Computed values

Crystal	Symmetry	Method	Bulk modulus [GPa]
W2NiAl3	R-3m	SevenNet-0 (machine-learned potential)	193